Relaxed structures from a DFT study of Bi on Pt's site at the 1/2⟨110⟩ 60° dislocation in Pt (Fm-3m)

They can include metastable forms and reference structures, such as a clean host or a free molecule. Learned potentials proposed many of the starting structures, and made any amorphous part.

The defect in the dipole's cell (BiPt629), relaxed in PBEsol with the first 423 atoms held:
630
Lattice="42.2779 0 -0.6929 1.1936 27.1104 0.6847 0 0 8.3149" pbc="T T T"
Pt 19.886 1.14 -0.294
Pt 26.504 3.087 -0.287
Pt 40.86 10.074 -0.264
Pt 42.398 12.442 -0.335
Pt 14.929 1.365 -0.198
Pt 28.166 5.28 -0.194
Pt 23.306 5.441 -0.23
Pt 25.012 7.633 -0.173
Pt 39.349 7.726 -0.17
Pt 31.406 2.979 -0.138
Pt 41.211 3.319 -0.053
Pt 33.006 5.25 -0.098
Pt 37.839 5.403 -0.083
Pt 29.799 7.508 -0.136
Pt 34.577 7.553 -0.115
Pt 39.685 1.034 0.012
Pt 36.293 3.096 -0.031
Pt 6.497 8.136 0.16
Pt 19.104 19.406 0.208
Pt 3.283 10.302 0.276
Pt 1.832 7.935 0.397
Pt 19.376 26.111 0.375
Pt 3.902 3.552 0.641
Pt 0.425 5.613 0.55
Pt 2.385 1.282 0.67
Pt 5.384 5.79 0.67
Pt 7.409 1.505 0.841
Pt 42.799 23.824 0.782
Pt 22.359 1.022 1.047
Pt 17.409 1.259 1.143
Pt 24.053 3.176 1.091
Pt 40.049 12.33 1.115
Pt 41.607 14.702 1.062
Pt 12.444 1.446 1.191
Pt 19.124 3.394 1.151
Pt 9.064 3.68 1.159
Pt 30.59 5.237 1.244
Pt 25.738 5.352 1.16
Pt 20.866 5.542 1.173
Pt 15.929 5.752 1.247
Pt 27.405 7.556 1.227
Pt 22.625 7.728 1.214
Pt 41.734 7.829 1.162
Pt 38.498 9.97 1.181
Pt 33.849 3.011 1.324
Pt 14.135 3.605 1.255
Pt 35.419 5.313 1.308
Pt 40.266 5.507 1.277
Pt 10.762 5.854 1.346
Pt 32.19 7.507 1.269
Pt 36.963 7.631 1.253
Pt 17.899 7.949 1.26
Pt 13.284 8.148 1.343
Pt 24.306 9.941 1.27
Pt 19.616 10.17 1.302
Pt 37.2 0.908 1.405
Pt 42.171 1.156 1.377
Pt 38.747 3.204 1.353
Pt 8.763 8.133 1.436
Pt 14.958 10.408 1.369
Pt 21.236 12.392 1.36
Pt 16.558 12.638 1.411
Pt 2.049 26.11 1.411
Pt 7.009 26.345 1.436
Pt 10.299 10.499 1.458
Pt 11.866 12.784 1.473
Pt 18.149 14.861 1.467
Pt 13.451 15.044 1.499
Pt 8.742 15.061 1.545
Pt 19.773 17.083 1.526
Pt 15.062 17.283 1.539
Pt 10.327 17.362 1.539
Pt 7.154 19.589 1.536
Pt 3.893 21.74 1.505
Pt 8.726 21.892 1.52
Pt 5.439 24.047 1.453
Pt 5.625 10.413 1.583
Pt 7.17 12.741 1.56
Pt 4.032 14.919 1.631
Pt 5.595 17.263 1.58
Pt 2.381 19.417 1.591
Pt 16.719 19.502 1.596
Pt 11.931 19.631 1.558
Pt 13.566 21.857 1.617
Pt 10.327 24.161 1.561
Pt 4.186 8.041 1.68
Pt 0.937 10.184 1.742
Pt 2.468 12.557 1.679
Pt 0.869 17.07 1.684
Pt 18.426 21.693 1.653
Pt 20.14 23.853 1.695
Pt 15.229 24.049 1.711
Pt 21.849 25.993 1.715
Pt 11.971 26.372 1.709
Pt 16.908 26.219 1.792
Pt 2.878 5.714 1.933
Pt 1.406 3.435 2.005
Pt 4.893 1.414 2.082
Pt 41.839 25.987 2.124
Pt 6.46 3.672 2.175
Pt 42.273 19.314 2.337
Pt 42.398 12.442 2.437
Pt 19.886 1.14 2.478
Pt 9.943 1.492 2.474
Pt 26.504 3.087 2.484
Pt 21.594 3.28 2.498
Pt 23.306 5.441 2.541
Pt 40.859 10.074 2.507
Pt 14.929 1.365 2.573
Pt 31.406 2.979 2.634
Pt 16.637 3.508 2.587
Pt 28.166 5.28 2.577
Pt 18.411 5.65 2.59
Pt 8.079 5.824 2.644
Pt 29.799 7.508 2.636
Pt 25.012 7.633 2.599
Pt 39.349 7.726 2.602
Pt 20.252 7.835 2.617
Pt 36.293 3.096 2.741
Pt 41.211 3.319 2.719
Pt 11.615 3.668 2.662
Pt 33.006 5.25 2.674
Pt 37.839 5.403 2.688
Pt 13.394 5.828 2.683
Pt 34.577 7.553 2.657
Pt 15.576 8.061 2.684
Pt 21.955 10.049 2.667
Pt 17.285 10.295 2.717
Pt 39.685 1.034 2.783
Pt 11.017 8.177 2.773
Pt 12.629 10.482 2.798
Pt 18.898 12.518 2.77
Pt 14.214 12.732 2.826
Pt 2.986 23.939 2.84
Pt 4.534 26.236 2.789
Pt 6.497 8.136 2.932
Pt 7.97 10.47 2.898
Pt 9.519 12.784 2.899
Pt 15.803 14.967 2.87
Pt 11.096 15.078 2.904
Pt 17.423 17.193 2.923
Pt 7.96 17.331 2.938
Pt 12.695 17.344 2.923
Pt 4.767 19.512 2.939
Pt 9.541 19.634 2.925
Pt 1.466 21.637 2.916
Pt 6.312 21.83 2.886
Pt 11.142 21.902 2.95
Pt 7.883 24.131 2.87
Pt 9.486 26.403 2.935
Pt 3.283 10.302 3.048
Pt 4.817 12.664 3.001
Pt 6.387 15.004 2.968
Pt 3.231 17.173 3.01
Pt 19.104 19.406 2.98
Pt 14.325 19.58 2.967
Pt 15.994 21.783 3.035
Pt 12.779 24.121 3.044
Pt 1.679 14.814 3.077
Pt 17.681 23.958 3.103
Pt 19.376 26.111 3.147
Pt 1.832 7.935 3.169
Pt 14.443 26.308 3.173
Pt 0.425 5.613 3.322
Pt 2.385 1.282 3.441
Pt 3.902 3.552 3.412
Pt 5.385 5.79 3.442
Pt 7.409 1.505 3.613
Pt 42.799 23.824 3.553
Pt 22.359 1.022 3.818
Pt 41.607 14.702 3.833
Pt 17.409 1.259 3.915
Pt 24.053 3.176 3.863
Pt 19.124 3.394 3.923
Pt 9.064 3.68 3.931
Pt 25.738 5.352 3.931
Pt 20.866 5.543 3.944
Pt 41.734 7.829 3.933
Pt 40.049 12.33 3.886
Pt 12.444 1.446 3.963
Pt 14.135 3.605 4.027
Pt 30.59 5.237 4.016
Pt 40.266 5.507 4.048
Pt 15.929 5.752 4.018
Pt 32.19 7.507 4.04
Pt 27.405 7.556 3.998
Pt 36.963 7.631 4.025
Pt 22.625 7.728 3.986
Pt 17.9 7.949 4.032
Pt 24.306 9.941 4.042
Pt 38.498 9.97 3.953
Pt 42.171 1.156 4.149
Pt 33.849 3.011 4.096
Pt 38.747 3.204 4.125
Pt 35.419 5.313 4.079
Pt 10.763 5.854 4.118
Pt 13.284 8.148 4.114
Pt 19.616 10.17 4.074
Pt 14.958 10.408 4.14
Pt 21.236 12.392 4.132
Pt 37.2 0.908 4.177
Pt 8.763 8.133 4.208
Pt 10.299 10.499 4.23
Pt 16.558 12.638 4.183
Pt 11.866 12.784 4.245
Pt 18.149 14.861 4.239
Pt 5.439 24.047 4.225
Pt 2.049 26.11 4.182
Pt 7.009 26.345 4.208
Pt 7.17 12.741 4.331
Pt 13.451 15.044 4.271
Pt 8.742 15.061 4.316
Pt 19.773 17.083 4.298
Pt 15.062 17.283 4.311
Pt 10.327 17.362 4.311
Pt 7.153 19.589 4.308
Pt 11.931 19.631 4.33
Pt 3.893 21.74 4.277
Pt 8.726 21.892 4.292
Pt 10.327 24.161 4.332
Pt 5.625 10.413 4.355
Pt 2.468 12.557 4.45
Pt 4.032 14.919 4.403
Pt 5.595 17.263 4.352
Pt 2.381 19.417 4.362
Pt 16.719 19.502 4.367
Pt 18.426 21.693 4.425
Pt 13.566 21.857 4.389
Pt 4.186 8.041 4.452
Pt 0.937 10.184 4.514
Pt 0.869 17.07 4.456
Pt 20.14 23.853 4.467
Pt 15.229 24.049 4.482
Pt 21.849 25.992 4.487
Pt 11.971 26.372 4.48
Pt 16.908 26.219 4.564
Pt 2.878 5.714 4.705
Pt 1.406 3.435 4.777
Pt 4.894 1.414 4.854
Pt 6.46 3.672 4.947
Pt 41.839 25.987 4.895
Pt 42.273 19.314 5.109
Pt 19.886 1.14 5.25
Pt 9.943 1.492 5.246
Pt 42.398 12.442 5.208
Pt 14.929 1.365 5.345
Pt 26.504 3.087 5.256
Pt 21.594 3.28 5.27
Pt 28.166 5.28 5.349
Pt 23.306 5.441 5.313
Pt 40.859 10.074 5.279
Pt 31.406 2.979 5.406
Pt 16.638 3.508 5.359
Pt 11.615 3.668 5.433
Pt 33.006 5.25 5.445
Pt 18.412 5.65 5.362
Pt 8.079 5.824 5.416
Pt 29.799 7.508 5.408
Pt 25.012 7.633 5.37
Pt 34.577 7.553 5.428
Pt 39.349 7.726 5.373
Pt 20.252 7.835 5.389
Pt 21.955 10.049 5.439
Pt 36.293 3.096 5.513
Pt 41.211 3.319 5.491
Pt 37.839 5.403 5.46
Pt 13.394 5.828 5.455
Pt 15.576 8.061 5.456
Pt 11.017 8.177 5.545
Pt 17.285 10.295 5.489
Pt 18.898 12.518 5.542
Pt 39.685 1.034 5.555
Pt 12.629 10.482 5.569
Pt 14.214 12.732 5.597
Pt 15.803 14.967 5.641
Pt 2.986 23.939 5.612
Pt 7.883 24.131 5.642
Pt 4.534 26.236 5.56
Pt 6.497 8.136 5.703
Pt 7.97 10.47 5.67
Pt 9.519 12.784 5.67
Pt 6.387 15.004 5.739
Pt 11.096 15.078 5.675
Pt 17.423 17.193 5.695
Pt 7.96 17.331 5.71
Pt 12.695 17.344 5.695
Pt 4.767 19.512 5.711
Pt 9.541 19.634 5.697
Pt 14.325 19.58 5.739
Pt 1.465 21.637 5.688
Pt 6.312 21.83 5.658
Pt 11.142 21.902 5.722
Pt 9.486 26.403 5.706
Pt 3.283 10.302 5.819
Pt 4.817 12.664 5.772
Pt 1.679 14.814 5.848
Pt 3.231 17.173 5.782
Pt 19.104 19.406 5.751
Pt 15.994 21.783 5.807
Pt 12.779 24.121 5.815
Pt 1.832 7.935 5.94
Pt 17.68 23.958 5.875
Pt 19.376 26.111 5.919
Pt 14.443 26.308 5.944
Pt 0.425 5.613 6.093
Pt 2.385 1.282 6.213
Pt 3.902 3.552 6.184
Pt 5.385 5.79 6.213
Pt 42.799 23.824 6.325
Pt 7.409 1.505 6.384
Pt 22.359 1.022 6.59
Pt 24.053 3.176 6.634
Pt 41.607 14.702 6.605
Pt 17.409 1.259 6.687
Pt 12.444 1.446 6.735
Pt 19.124 3.394 6.695
Pt 9.064 3.68 6.702
Pt 25.738 5.352 6.703
Pt 20.866 5.543 6.716
Pt 41.734 7.829 6.705
Pt 38.498 9.97 6.725
Pt 40.049 12.33 6.658
Pt 14.135 3.605 6.798
Pt 30.59 5.237 6.788
Pt 40.266 5.507 6.82
Pt 15.929 5.752 6.79
Pt 32.19 7.507 6.812
Pt 27.405 7.556 6.77
Pt 36.963 7.631 6.797
Pt 22.625 7.728 6.758
Pt 17.9 7.949 6.803
Pt 24.306 9.941 6.814
Pt 19.616 10.17 6.846
Pt 37.2 0.908 6.948
Pt 42.171 1.156 6.921
Pt 33.849 3.011 6.867
Pt 38.747 3.204 6.897
Pt 35.419 5.313 6.851
Pt 10.762 5.854 6.889
Pt 13.284 8.148 6.886
Pt 14.958 10.408 6.912
Pt 21.236 12.392 6.904
Pt 8.763 8.133 6.98
Pt 10.299 10.499 7.002
Pt 16.558 12.638 6.954
Pt 11.866 12.784 7.017
Pt 18.149 14.861 7.011
Pt 13.451 15.044 7.042
Pt 3.893 21.74 7.048
Pt 5.439 24.047 6.996
Pt 2.049 26.11 6.954
Pt 7.009 26.345 6.979
Pt 5.625 10.413 7.126
Pt 7.17 12.741 7.103
Pt 8.742 15.061 7.088
Pt 19.773 17.083 7.07
Pt 5.595 17.263 7.123
Pt 15.062 17.283 7.083
Pt 10.327 17.362 7.083
Pt 2.381 19.417 7.134
Pt 16.719 19.502 7.139
Pt 7.153 19.589 7.08
Pt 11.931 19.631 7.101
Pt 8.726 21.892 7.063
Pt 10.327 24.161 7.104
Pt 4.186 8.041 7.224
Pt 2.468 12.557 7.222
Pt 4.032 14.919 7.174
Pt 0.869 17.07 7.227
Pt 18.426 21.693 7.196
Pt 13.566 21.857 7.16
Pt 20.14 23.853 7.239
Pt 0.937 10.184 7.286
Pt 15.229 24.049 7.254
Pt 21.849 25.992 7.259
Pt 16.908 26.219 7.336
Pt 11.971 26.372 7.252
Pt 1.406 3.435 7.549
Pt 2.878 5.714 7.477
Pt 4.893 1.414 7.625
Pt 6.46 3.672 7.718
Pt 41.839 25.987 7.667
Pt 42.273 19.314 7.88
Pt 9.943 1.492 8.018
Pt 21.594 3.28 8.042
Pt 16.637 3.508 8.131
Pt 18.411 5.65 8.134
Pt 11.615 3.668 8.205
Pt 8.079 5.824 8.187
Pt 13.393 5.828 8.227
Pt 20.252 7.835 8.16
Pt 15.576 8.061 8.227
Pt 21.955 10.049 8.211
Pt 11.017 8.177 8.317
Pt 17.285 10.295 8.261
Pt 12.629 10.482 8.341
Pt 18.898 12.518 8.314
Pt 4.533 26.236 8.332
Pt 7.97 10.47 8.442
Pt 14.214 12.732 8.369
Pt 9.519 12.784 8.442
Pt 15.803 14.967 8.413
Pt 11.096 15.078 8.447
Pt 6.312 21.83 8.429
Pt 2.986 23.939 8.384
Pt 7.883 24.131 8.414
Pt 4.817 12.664 8.544
Pt 6.387 15.004 8.511
Pt 17.423 17.193 8.467
Pt 7.96 17.331 8.482
Pt 12.695 17.344 8.467
Pt 4.767 19.512 8.483
Pt 9.541 19.634 8.468
Pt 14.325 19.58 8.511
Pt 1.465 21.637 8.46
Pt 11.142 21.902 8.493
Pt 9.485 26.403 8.478
Pt 1.679 14.814 8.62
Pt 3.231 17.173 8.554
Pt 15.994 21.783 8.578
Pt 17.68 23.958 8.647
Pt 12.779 24.121 8.587
Pt 14.443 26.308 8.716
Pt 24.825 0.915 -0.365
Pt 29.763 0.767 -0.272
Pt 39.26 14.586 -0.261
Pt 36.135 9.878 -0.161
Pt 37.697 12.224 -0.213
Pt 26.667 9.846 -0.117
Pt 31.403 9.775 -0.12
Pt 28.279 12.085 -0.081
Pt 32.988 12.075 -0.131
Pt 29.863 14.348 -0.06
Pt 34.558 14.397 -0.146
Pt 34.733 0.809 -0.012
Pt 23.576 12.267 -0.047
Pt 25.166 14.484 0.004
Pt 31.427 16.628 -0.044
Pt 26.752 16.708 0.049
Pt 32.965 18.985 -0.007
Pt 20.488 14.737 0.059
Pt 22.103 16.956 0.117
Pt 28.344 18.978 0.129
Pt 23.792 19.179 0.168
Pt 25.8 21.38 0.196
Pt 31.152 21.375 0.159
Pt 27.605 23.535 0.184
Pt 29.292 25.695 0.242
Pt 20.865 21.595 0.253
Pt 32.751 23.519 0.317
Pt 22.613 23.74 0.273
Pt 24.326 25.874 0.28
Pt 34.359 25.668 0.598
Pt 36.353 21.353 0.743
Pt 37.843 23.593 0.777
Pt 39.357 25.864 0.751
Pt 41.31 21.529 0.868
Pt 27.289 0.83 1.03
Pt 39.899 19.206 1.015
Pt 38.447 16.839 1.135
Pt 28.954 3.017 1.155
Pt 35.343 12.133 1.22
Pt 36.911 14.477 1.186
Pt 35.243 19.002 1.245
Pt 32.251 0.747 1.27
Pt 29.034 9.792 1.27
Pt 33.77 9.806 1.252
Pt 30.632 12.055 1.284
Pt 25.926 12.162 1.32
Pt 32.215 14.329 1.292
Pt 33.76 16.655 1.285
Pt 27.515 14.399 1.36
Pt 22.828 14.607 1.419
Pt 29.094 16.654 1.39
Pt 24.427 16.825 1.472
Pt 30.654 18.986 1.452
Pt 26.077 19.068 1.542
Pt 28.408 21.32 1.518
Pt 21.461 19.299 1.581
Pt 33.7 21.326 1.613
Pt 23.322 21.487 1.611
Pt 30.127 23.506 1.557
Pt 25.1 23.626 1.613
Pt 26.805 25.77 1.628
Pt 31.802 25.662 1.754
Pt 35.3 23.488 2.028
Pt 36.856 25.739 2.111
Pt 40.332 23.707 2.185
Pt 38.863 21.429 2.252
Pt 24.825 0.915 2.406
Pt 40.793 16.958 2.445
Pt 29.761 0.769 2.501
Pt 39.26 14.586 2.511
Pt 37.556 19.098 2.488
Pt 36.135 9.877 2.611
Pt 32.991 12.058 2.643
Pt 37.697 12.224 2.559
Pt 34.563 14.39 2.626
Pt 36.108 16.723 2.599
Pt 31.401 9.772 2.652
Pt 26.667 9.851 2.653
Pt 28.279 12.093 2.69
Pt 23.578 12.268 2.724
Pt 29.865 14.353 2.71
Pt 31.43 16.634 2.722
Pt 32.947 19.001 2.741
Pt 34.727 0.804 2.759
Pt 25.169 14.489 2.776
Pt 20.488 14.737 2.831
Pt 26.758 16.719 2.821
Pt 22.102 16.953 2.888
Pt 28.383 18.994 2.864
Pt 23.785 19.181 2.944
Pt 31.042 21.318 2.855
Pt 27.605 23.528 2.949
Pt 25.827 21.39 2.96
Pt 20.867 21.595 3.024
Pt 22.612 23.741 3.045
Pt 29.282 25.703 3.02
Pt 32.703 23.48 3.092
Pt 24.326 25.874 3.052
Pt 34.339 25.652 3.368
Pt 36.379 21.354 3.515
Pt 37.85 23.597 3.546
Pt 39.358 25.866 3.522
Pt 41.311 21.529 3.64
Pt 27.29 0.828 3.803
Pt 39.898 19.206 3.787
Pt 28.954 3.017 3.927
Pt 38.448 16.839 3.909
Pt 32.251 0.746 4.04
Pt 29.034 9.793 4.04
Pt 33.77 9.806 4.025
Pt 35.344 12.133 3.994
Pt 32.217 14.332 4.047
Pt 36.912 14.477 3.96
Pt 33.763 16.661 4.049
Pt 35.251 19 3.986
Pt 30.633 12.056 4.055
Pt 25.926 12.162 4.091
Pt 27.516 14.4 4.13
Pt 22.827 14.607 4.19
Pt 29.093 16.656 4.162
Pt 24.427 16.825 4.245
Pt 30.669 18.977 4.164
Pt 26.088 19.066 4.284
Pt 28.413 21.318 4.3
Pt 30.123 23.502 4.324
Pt 21.461 19.299 4.351
Pt 33.766 21.33 4.367
Pt 23.321 21.487 4.382
Pt 25.1 23.626 4.383
Pt 26.805 25.77 4.401
Pt 31.801 25.659 4.523
Pt 35.327 23.502 4.795
Pt 36.866 25.745 4.881
Pt 38.862 21.426 5.026
Pt 40.332 23.706 4.957
Pt 24.825 0.915 5.177
Pt 40.792 16.958 5.217
Pt 29.763 0.768 5.272
Pt 37.698 12.224 5.331
Pt 39.26 14.586 5.283
Pt 37.548 19.098 5.267
Pt 26.667 9.847 5.423
Pt 31.403 9.775 5.424
Pt 36.135 9.878 5.383
Pt 32.988 12.075 5.416
Pt 34.558 14.397 5.398
Pt 36.104 16.728 5.371
Pt 34.734 0.811 5.531
Pt 28.279 12.087 5.46
Pt 23.575 12.265 5.495
Pt 29.865 14.349 5.48
Pt 25.164 14.481 5.546
Pt 31.432 16.626 5.482
Pt 32.978 18.987 5.473
Pt 31.213 21.38 5.54
Pt 20.488 14.738 5.602
Pt 26.751 16.704 5.594
Pt 28.358 18.973 5.615
Pt 22.103 16.956 5.661
Pt 23.793 19.18 5.715
Pt 25.798 21.379 5.722
Pt 27.604 23.533 5.715
Pt 20.865 21.595 5.795
Pt 22.613 23.74 5.817
Pt 29.295 25.69 5.798
Pt 24.326 25.874 5.824
Pt 32.765 23.524 5.871
Pt 34.363 25.672 6.142
Pt 36.358 21.348 6.289
Pt 37.849 23.592 6.32
Pt 39.36 25.864 6.294
Pt 41.309 21.529 6.412
Pt 27.289 0.829 6.573
Pt 39.899 19.206 6.558
Pt 28.954 3.017 6.699
Pt 36.91 14.478 6.731
Pt 38.445 16.84 6.68
Pt 32.252 0.747 6.812
Pt 29.034 9.791 6.812
Pt 33.77 9.809 6.796
Pt 30.632 12.057 6.827
Pt 35.343 12.137 6.765
Pt 32.209 14.352 6.827
Pt 33.755 16.67 6.826
Pt 35.233 18.999 6.777
Pt 25.921 12.149 6.863
Pt 27.503 14.371 6.902
Pt 29.081 16.626 6.934
Pt 22.826 14.607 6.962
Pt 24.428 16.826 7.016
Bi 30.644 19.118 6.964
Pt 26.095 19.063 7.066
Pt 21.46 19.3 7.124
Pt 28.285 21.325 7.072
Pt 33.702 21.319 7.147
Pt 30.133 23.449 7.089
Pt 23.318 21.486 7.154
Pt 25.104 23.623 7.155
Pt 26.805 25.769 7.171
Pt 31.796 25.656 7.293
Pt 35.319 23.493 7.567
Pt 40.331 23.706 7.729
Pt 36.867 25.742 7.654
Pt 38.858 21.426 7.797
Pt 40.793 16.958 7.988
Pt 37.545 19.101 8.034
Pt 36.103 16.729 8.143
